[vdW-DF2] Ta5W4Ru, slab cut parallel to the (110) plane, ~9 Å thick, outermost Ru replaced by Ni: E_vac − E_F = 4.92 eV